Calculated properties

1. unsupported (011) thin film of polar orthorhombic HfO2 (space group Pmn21) with a thickness of 5 metal-atom layers, indexed on a 3.4 × 5.1 × 3.8 Å cell, with 2 H2O taken up on each face per 43 Å² cell, faces named by its polarization as cut: r2SCAN+rVV10 (remark: this method missed its lab check; the film left that phase as it relaxed, and what it became depends on the search; rough, as the bare film leaves this phase) energy change from the bare film (per H2O taken up, negative if favorable) -1.577 eV
2. a free-standing (001) film of 6 cation layers cut from polar orthorhombic (Pca21) Hf0.5Zr0.5O2, polar axis c, Hf and Zr in alternate planes, at +1.5% biaxial strain, with 1 × (OH⁻ added on the positive face and H⁺ added on the negative face) per 27 Å² cell: r2SCAN on r2SCAN+rVV10 geometries (remark: not checked against measurements; rough, as the bare film leaves this phase) energy change from the bare film (per pair of charges put on the faces, taking up H2O, negative if favorable) -1.196 eV
3. freestanding (001)-oriented ZrO2 thin film 6 cation layers thick, cut from the ferroelectric orthorhombic Pca2_1 phase, polar c direction, ε_∥ = +3% (biaxial), each 28 Å² cell carrying 1 extra OH⁻ on its positive surface and 1 extra H⁺ on its negative surface: HSE06 on r2SCAN+rVV10 geometries (remark: not checked against measurements; includes the effect of the field from its faces' net charge; rough, as the bare film leaves this phase) energy change from the bare film (per pair of charges put on the faces, taking up H2O, negative if favorable) 0.009 eV